Compound	Space group	Case	Functional	Result
Ca4Sb2Te	I-42d	-	r²SCAN+rVV10	root-mean-square displacement of Ca along one axis at 298 K 0.109 Å; root-mean-square displacement of Sb along one axis at 298 K 0.095 Å; root-mean-square displacement of Te along one axis at 298 K 0.102 Å
GeIrS	P21/c	at 300 K	r²SCAN	lattice thermal conductivity 22 W/(m·K); κ_lat without phonon-isotope scattering 22 W/(m·K); lattice thermal conductivity at a grain size of 100 nm 9.7 W/(m·K); phononic thermal diffusivity 9.8 mm²/s; volumetric specific heat at constant volume 2.22 MJ/(m³ K); specific-heat-weighted anharmonic phonon linewidth in percent of frequency 0.34
filled skutterudite Ru4CeP12	-	-	r²SCAN	energy above the convex hull 0.0 meV atom⁻¹; cohesive energy per atom 4.88 eV per atom; density 5.80 g/cm³
Li4SrP2	R-3m	holes	HSE06 + spin-orbit coupling	thermopower S with 1e+18 carriers/cm³ at 600 K 606 μV K⁻¹; thermopower S with 1e+19 carriers/cm³ at 600 K 408 μV K⁻¹; thermopower S with 1e+20 carriers/cm³ at 600 K 218 μV K⁻¹; thermopower S with 1e+21 carriers/cm³ at 600 K 70 μV K⁻¹
SrLiB3S6	Cc	free holes	r²SCAN + spin-orbit coupling	maximum power factor divided by relaxation time at 300 K 8.6 ×10¹⁰ W/(m K² s); maximum power factor divided by relaxation time at 600 K 9.0 ×10¹⁰ W/(m K² s); maximum power factor divided by relaxation time at 900 K 8.7 ×10¹⁰ W/(m K² s)
Tm2Ru2O7	Fd-3m	at 600 K	r²SCAN	frequency below which phonons contribute 50% of κL in 100 nm grains 58 cm⁻¹; frequency below which phonons contribute 90% of κL in 100 nm grains 379 cm⁻¹
Cr2F7	Imma	-	r²SCAN+U	vibrational contribution to the free energy at 50 K 62 meV atom⁻¹; vibrational contribution to the free energy at 100 K 60 meV atom⁻¹; vibrational contribution to the free energy at 200 K 49 meV atom⁻¹; vibrational contribution to the free energy at 298 K 31 meV atom⁻¹; vibrational contribution to the free energy at 600 K -63 meV atom⁻¹; vibrational contribution to the free energy at 1000 K -242 meV atom⁻¹
RuPtBaO6	P312	evaluated at temperature T = 300 K	r²SCAN	median heat-carrier speed in the least thermally conductive direction 1.5 km/s; median phonon lifetime (heat-carrying modes, minimum-κ direction) 12 ps